{"compound": "aluminium arsenate (AlAsO4)", "space_group": "I-4", "method": "DFT (r2SCAN)", "electronic permittivity": 2.29, "lowest optical vibration at Γ [cm⁻¹]": 141, "highest vibration at Γ, with the longitudinal shift [cm⁻¹]": 1034}
{"compound": "CuC4N3", "space_group": "Pmn2_1", "method": "DFT (r2SCAN)", "electronic permittivity": 3.73}
{"compound": "strontium metavanadate (SrV2O6)", "space_group": "C2/m", "method": "DFT (r2SCAN)", "electronic permittivity": 3.74}
{"compound": "Rb2LiGaF6", "space_group": "Fm-3m", "method": "DFT (r2SCAN)", "electronic permittivity": 2.19, "lowest optical vibration at Γ [cm⁻¹]": 111, "highest vibration at Γ, with the longitudinal shift [cm⁻¹]": 508, "mean frequency of the polar vibrations [cm⁻¹]": 172}